{"compound": "*MoCl4 → *MoCl3 + *Cl on Mo(110) predosed with boron to 23.2 atoms nm⁻²", "system": "1.12 nm² cell", "method": "rev-vdW-DF2", "remark": "the barrier may be too low, as DFT didn't follow the whole path", "molybdenum-chlorine distance in the activated complex (bond being broken) [Å]": 3.51, "modulus of the imaginary harmonic frequency of the transition structure on a rigid slab [cm⁻¹]": 157, "transition-state net Bader charge of the adsorbate [e]": -0.53, "zero-point energy correction to the forward activation energy [eV]": -0.02}
{"compound": "the reaction Mo(NH2)Cl* → Mo(NH2)* + Cl* on Mo/N-terminated β-Mo2N(001)", "method": "rev-vdW-DF2", "molybdenum-chlorine distance in the activated complex (bond being broken) [Å]": 3.07, "modulus of the imaginary harmonic frequency of the transition structure on a rigid slab [cm⁻¹]": 88, "transition-state net Bader charge of the adsorbate [e]": -0.60, "zero-point energy correction to the forward activation energy [eV]": -0.02}
{"compound": "MoCl5* + SiH3* -> MoCl4* + SiH3Cl* on Si-terminated Mo3Si (110)", "method": "rev-vdW-DF2", "remark": "close to its periodic image, so may depend on the cell's size", "molybdenum-chlorine distance in the activated complex (bond being broken) [Å]": 3.16, "Cl-Si bond length in the transition state (forming bond) [Å]": 2.60, "modulus of the imaginary harmonic frequency of the transition structure on a rigid slab [cm⁻¹]": 143, "transition-state net Bader charge of the adsorbate [e]": -1.55, "zero-point energy correction to the forward activation energy [eV]": 0.03}
{"compound": "the reaction MoO2Cl* → MoO2* + Cl* on Si-terminated tetragonal MoSi2(112)", "method": "rev-vdW-DF2", "remark": "the surface itself rearranges", "molybdenum-chlorine distance in the activated complex (bond being broken) [Å]": 2.77, "modulus of the imaginary harmonic frequency of the transition structure on a rigid slab [cm⁻¹]": 100, "transition-state net Bader charge of the adsorbate [e]": -1.99, "zero-point energy correction to the forward activation energy [eV]": -0.01}